At the r2SCAN level, K8ZnTl10 (space group P4/nnc) shows an avg. Bader charge (K) of 0.73 e, an avg. Bader charge (Zn) of -0.05 e and an avg. Bader charge (Tl) of -0.58 e.

According to r2SCAN+rVV10, C8H12N6O6 (space group P2_1/c, monoclinic) has an avg. Bader charge (C) of 1.14 e, an avg. Bader charge (H) of 0.50 e, an avg. Bader charge (O) of -1.19 e and an avg. Bader charge (N) of -1.34 e.

At the r2SCAN+rVV10 level, BiCdSe2Br (space group C2/m, monoclinic) shows an avg. Bader charge (Bi) of 1.18 e, an avg. Bader charge (Cd) of 0.95 e, an avg. Bader charge (Se) of -0.76 e and an avg. Bader charge (Br) of -0.62 e.

At the r2SCAN+rVV10 level, PtTeCl (space group P4_2/mmc, tetragonal) shows an avg. Bader charge (Pt) of -0.07 e, an avg. Bader charge (Te) of 0.52 e and an avg. Bader charge (Cl) of -0.45 e.

According to r2SCAN, Li2InNpO6 (space group R3) has an avg. Bader charge (Li) of 0.91 e, an avg. Bader charge (In) of 2.03 e, an avg. Bader charge (Np) of 2.95 e and an avg. Bader charge (O) of -1.13 e.

At the r2SCAN+U level, Ca3CoNb2O9 (space group P2_1/c, monoclinic) shows an avg. Bader charge (Ca) of 1.61 e, an avg. Bader charge (Co) of 1.44 e, an avg. Bader charge (Nb) of 2.82 e and an avg. Bader charge (O) of -1.32 e.

At the r2SCAN level, HfMn10Si2 (space group Cmcm) shows an avg. Bader charge (Hf) of 1.48 e, an avg. Bader charge (Mn) of 0.03 e and an avg. Bader charge (Si) of -0.88 e.

According to r2SCAN+rVV10, K3Ce3PuSe8 (space group R-3m, rhombohedral) has an avg. Bader charge (K) of 0.81 e, an avg. Bader charge (Ce) of 1.85 e, an avg. Bader charge (Pu) of 1.79 e and an avg. Bader charge (Se) of -1.22 e.

At the r2SCAN level, Pa2NiSi3 (space group Pmm2, orthorhombic) shows an avg. Bader charge (Pa) of 1.58 e, an avg. Bader charge (Ni) of -1.02 e and an avg. Bader charge (Si) of -0.71 e.

At the r2SCAN level, RhIrZn4Ge2 (space group P-6m2) shows an avg. Bader charge (Rh) of -0.94 e, an avg. Bader charge (Ir) of -1.29 e, an avg. Bader charge (Zn) of 0.42 e and an avg. Bader charge (Ge) of 0.27 e.

According to r2SCAN, YCuS2 (space group P2_1/c, monoclinic) has an avg. Bader charge (Y) of 2.01 e, an avg. Bader charge (Cu) of 0.44 e and an avg. Bader charge (S) of -1.23 e.

According to r2SCAN, Mg3Au2Ga4 (space group C2/m, monoclinic) has an avg. Bader charge (Mg) of 1.61 e, an avg. Bader charge (Au) of -1.74 e and an avg. Bader charge (Ga) of -0.34 e.